We ran CCSD(T)//ωB97X-D3(BJ) on the EI fragmentation pathway GaF + e⁻ → Ga⁺ + F + 2e⁻ (gas phase) (remark: not checked against measurements) and found that its thermochemical threshold energy at 0 K is 11.97 eV.

When the gas-phase dissociative electron attachment e⁻ + EtCOMe → CH3CH2CO⁻ + CH3 (parent molecule: 2-butanone) is calculated with ωB97M-V//ωB97X-D3(BJ) (remark: not checked against measurements), the thermochemical threshold energy at 0 K is 3.19 eV.

When formation of rearranged CH2CH2SH⁺ from HSCH2CH2SH by electron impact in the gas phase (other products: SH + 2e⁻) (parent molecule: 1,2-ethanedithiol) is calculated with ωB97M-V//ωB97X-D3(BJ) (remark: not checked against measurements), the thermochemical threshold energy at 0 K is 9.79 eV.

When gas-phase SiH3⁺ production via e⁻ + SiH3(OH) → SiH3⁺ + OH + 2e⁻ is calculated with ωB97M-V//ωB97X-D3(BJ) (remark: not checked against measurements), the thermochemical threshold energy at 0 K is 13.23 eV.

When the gas-phase dissociative electron attachment e⁻ + HfCl3(NHtBu) → HfCl2(NHtBu) + Cl⁻ is calculated with B2GP-PLYP-D3(BJ)//ωB97X-D3(BJ) (remark: not checked against measurements), the thermochemical threshold energy at 0 K is 1.86 eV.

When the gas-phase dissociative ionization e⁻ + GaBr3(NCMe) → GaBr3⁺ + MeCN + 2 e⁻ (NCMe: acetonitrile) is calculated with PBE0-D3(BJ)//ωB97X-D3(BJ) (remark: not checked against measurements), the thermochemical threshold energy at 0 K is 11.04 eV.

When the gas-phase dissociative ionization e⁻ + CF3CF=CHF → CF3CFCH⁺ (rearranged) + F + 2 e⁻ (parent molecule: (Z)-1,2,3,3,3-pentafluoropropene) is calculated with r2SCAN-D4//ωB97X-D3(BJ), the thermochemical threshold energy at 0 K is 12.82 eV.

When the gas-phase dissociative electron attachment e⁻ + Ti(OH) → Ti⁻ + OH is calculated with r2SCAN-D4//ωB97X-D3(BJ) (remark: not checked against measurements; a ground state's spin is unsure), the thermochemical threshold energy at 0 K is 4.31 eV.

We ran PBE0-D3(BJ)//ωB97X-D3(BJ) on e + C5F10O → F + (CF3)2CFC(O)CF2+ + 2e (dissociative ionization, gas phase) (parent molecule: perfluoro(3-methyl-2-butanone)) and found that its thermochemical threshold energy at 0 K is 13.98 eV.

When the gas-phase reaction e + S(OH) → OH⁺ + S + 2e is calculated with ωB97M-V//ωB97X-D3(BJ) (remark: not checked against measurements), the thermochemical threshold energy at 0 K is 16.35 eV.

We ran CCSD(T)//ωB97X-D3(BJ) on the gas-phase dissociative ionization e⁻ + ScO(OH) → ScO + OH⁺ + 2 e⁻ (remark: not checked against measurements) and found that its thermochemical threshold energy at 0 K is 17.70 eV.

We ran PBE0-D3(BJ)//ωB97X-D3(BJ) on the gas-phase electron-impact dissociative ionization TeOF3 + e⁻ → O⁺ + TeF3 + 2e⁻ (remark: not checked against measurements) and found that its thermochemical threshold energy at 0 K is 16.74 eV.

We ran r2SCAN-D4//ωB97X-D3(BJ) on the gas-phase ion-pair dissociation e⁻ + InH2I → InHI⁺ + H⁻ + e⁻ (remark: not checked against measurements) and found that its thermochemical threshold energy at 0 K is 9.23 eV.

We ran PBE0-D3(BJ)//ωB97X-D3(BJ) on the gas-phase dissociative ionization e⁻ + ZnMe2(PH3) → ZnMe2⁺ + PH3 + 2 e⁻ (remark: not checked against measurements) and found that its thermochemical threshold energy at 0 K is 8.89 eV.

When the gas-phase ion-pair formation e⁻ + Ta(NMe2)3 → Ta(NMe2)2⁺ + NMe2⁻ + e⁻ is calculated with r2SCAN-D4//ωB97X-D3(BJ) (remark: not checked against measurements; a ground state's spin is unsure), the thermochemical threshold energy at 0 K is 8.71 eV.

When the gas-phase dissociative ionization e⁻ + ZrEtCl2 → ZrEtCl⁺ + Cl + 2 e⁻ is calculated with CCSD(T)//ωB97X-D3(BJ) (remark: not checked against measurements), the thermochemical threshold energy at 0 K is 11.74 eV.

When the reaction Zn(CF3)2(g) + e⁻ → Zn(CF3)⁻(g) + CF3(g) is calculated with B2GP-PLYP-D3(BJ)//ωB97X-D3(BJ) (remark: not checked against measurements), the thermochemical threshold energy at 0 K is 1.23 eV.

We ran PBE0-D3(BJ)//ωB97X-D3(BJ) on electron-induced dipolar dissociation (DD) of an isolated VCl molecule into V⁺ and Cl⁻ (remark: not checked against measurements) and found that its thermochemical threshold energy at 0 K is 7.52 eV.

We ran r2SCAN-D4//ωB97X-D3(BJ) on the gas-phase dissociative ionization e⁻ + AlH2(NHMe) → AlH2 + NHMe⁺ (rearranged) + 2 e⁻ (remark: not checked against measurements) and found that its thermochemical threshold energy at 0 K is 10.25 eV.

We ran B2GP-PLYP-D3(BJ)//ωB97X-D3(BJ) on the gas-phase ion-pair formation e⁻ + Ir(acac)(C2H4) → Ir(C2H4)⁺ + acac⁻ + e⁻ (acac: acetylacetonato) (remark: not checked against measurements) and found that its thermochemical threshold energy at 0 K is 8.63 eV.

When gas-phase NiCl⁺ production via e⁻ + NiCl(OH) → NiCl⁺ + OH + 2e⁻ is calculated with ωB97M-V//ωB97X-D3(BJ) (remark: not checked against measurements), the thermochemical threshold energy at 0 K is 12.85 eV.

We ran B2GP-PLYP-D3(BJ)//ωB97X-D3(BJ) on the gas-phase ion-pair formation e⁻ + Ni(CO)3(PMe3) → Ni(CO)3⁻ + PMe3⁺ + e⁻ (remark: not checked against measurements; the double hybrid and the other functionals disagree; spin-contaminated) and found that its thermochemical threshold energy at 0 K is 8.83 eV.

When the gas-phase dissociative electron attachment e⁻ + CoCl2(tmeda) → CoCl2⁻ + tmeda (tmeda: tetramethylethylenediamine) is calculated with B2GP-PLYP-D3(BJ)//ωB97X-D3(BJ) (remark: not checked against measurements; spin-contaminated), the thermochemical threshold energy at 0 K is -0.29 eV.

When electron-impact dissociative attachment of BH3(AsH3) gas forming BH2(AsH3) and H⁻ is calculated with B2GP-PLYP-D3(BJ)//ωB97X-D3(BJ) (remark: not checked against measurements), the thermochemical threshold energy at 0 K is 3.48 eV.